Computed values

r2SCAN run on tetragonal niobium silicide Nb₇Si [I4/mmm] finished: density of states within about 0.2 eV of the Fermi level = 1.062 states/eV per atom